[r2SCAN+rVV10 on rev-vdW-DF2 geometries] bare monoclinic WO3(001), ordered monolayer of the carboxylic acid C13H26O2 (R-COOH → RCOO* + H*, R = dodecyl, H* on a surface anion) (remark: not checked against measurements; a small difference, which magnifies errors; at one density or more, protons moved, so the layer isn't quite the equation's product): reaction energy per additional molecule as coverage goes from 1.84 to 3.69 nm⁻² (negative if favourable) = -2.4 eV
[BEEF-vdW on rev-vdW-DF2 geometries] bare monoclinic HfO2(-111), ordered monolayer of the thiol C6H6S (R-SH → RS* + H*, R = phenyl, H* on a surface anion) (remark: not checked against measurements; a small difference, which magnifies errors; at one density or more, protons moved, so the layer isn't quite the equation's product): reaction energy per additional molecule as coverage goes from 2.29 to 4.58 nm⁻² (negative if favourable) = -0.1 eV
[RPBE//r2SCAN+rVV10] clean Cu(111) surface, inhibitor layer of 1,3-dimethylimidazol-2-ylidene (bound by IMe → C5H7N2* + ½ H2), A = 1.48 nm² per cell (remark: r2SCAN+rVV10 missed its lab check on layers' densities and losses): ΔE per molecule added, θ = 0 → 0.7 nm⁻² = 0.17 eV, ΔE per molecule added, θ = 0.7 → 1.3 nm⁻² = 0.51 eV, ΔE per molecule added, θ = 1.3 → 2 nm⁻² = 0.69 eV, ΔE per molecule added, θ = 2 → 2.7 nm⁻² = 0.90 eV, ΔE per molecule added, θ = 2.7 → 3.4 nm⁻² = 1.98 eV, ΔE per molecule added, θ = 3.4 → 4 nm⁻² = 3.00 eV
[optB88-vdW//r2SCAN+rVV10] (101)-oriented α-cristobalite SiO₂ capped with 4.9 NH₂ per nm² of surface, inhibitor layer of butanethiol (bound by BuSH + NH2* → C4H9S* + NH3), A = 1.63 nm² per cell (remark: r2SCAN+rVV10 missed its lab check on layers' densities and losses; the slab has a lower form; this layer may not form): ΔE per molecule added, θ = 0 → 0.6 nm⁻² = -0.32 eV, ΔE per molecule added, θ = 0.6 → 1.2 nm⁻² = -0.34 eV, ΔE per molecule added, θ = 1.2 → 1.8 nm⁻² = -0.40 eV, ΔE per molecule added, θ = 1.8 → 2.5 nm⁻² = -0.24 eV, ΔE per molecule added, θ = 2.5 → 3.1 nm⁻² = -0.40 eV, ΔE per molecule added, θ = 3.1 → 3.7 nm⁻² = -0.45 eV
[optB88-vdW on rev-vdW-DF2 geometries] bare W(110) surface, ordered monolayer of the carboxylic acid C12H24O3 (R-COOH → RCOO* + ½ H2, R = 11-hydroxyundecyl) (remark: not checked against measurements; a small difference, which magnifies errors; at one density or more, a carboxylate has bent over, and binds through its carbon too): reaction energy per additional molecule as coverage goes from 3.54 to 4.04 nm⁻² (negative if favourable) = -3.1 eV
[rev-vdW-DF2] bare Mo(110) surface, ordered monolayer of the thiol C4H10S (R-SH → RS* + ½ H2, R = butyl) (remark: not checked against measurements; a small difference, which magnifies errors): reaction energy per additional molecule as coverage goes from 3.58 to 4.09 nm⁻² (negative if favourable) = -2.4 eV, reaction energy per additional molecule as coverage goes from 4.09 to 4.77 nm⁻² (negative if favourable) = -2.2 eV
[optB88-vdW on rev-vdW-DF2 geometries] pristine (0001) face of the α polymorph of Al₂O₃, ordered monolayer of the alcohol C8H18O (R-OH → RO* + H*, R = octyl, H* on a surface anion) (remark: not checked against measurements; a small difference, which magnifies errors; at one density or more, protons moved, so the layer isn't quite the equation's product; at one density or more, a surface atom has sunk, which raises the work function, and another form may be as low): reaction energy per additional molecule as coverage goes from 2.56 to 3.41 nm⁻² (negative if favourable) = -2.6 eV, reaction energy per additional molecule as coverage goes from 3.41 to 5.11 nm⁻² (negative if favourable) = -2.6 eV